Simulation summary

MACE-MPA-0 (machine-learned potential) predicts that In3GaAs3P (space group P4/mmm) (ε_biax = +2.4% in the (001) plane) has a volume of 22.6 Å³/atom.
SevenNet-l3i5 (machine-learned potential) predicts that NiPtAg4Cu10 (space group Pm) has a volume of 13.7 Å³/atom.
PBEsol+SOC predicts that Ba2UZnO6 (space group Fm-3m) (+1.5% biaxial strain in the (001) plane) has a volume of 14.7 Å³/atom.
SevenNet-l3i5 (machine-learned potential) predicts that PtCo2PdNi4 (space group P-4m2) has a volume of 12.1 Å³/atom.